Simulation summary

Calculations on an O vacancy with added H near the interface of monoclinic HfO$_{2}$(001) on amorphous SiO$_{2}$ (1.5 Å from interface 1 in m-HfO$_{2}$) with HISS (remark: one site in one model; the defect moves or rebonds away from this site; includes a wider rearrangement of the stack; the same calculation in HSE06 missed its lab check) yield a height of the +1/-1 charge-state transition level above the valence band maximum of monoclinic HfO$_{2}$ of 5.36 eV.